DFT (PBEsol) run on Sm2FeGe4 (space group Amm2) finished: atomic volume = 19.7 Å3/atom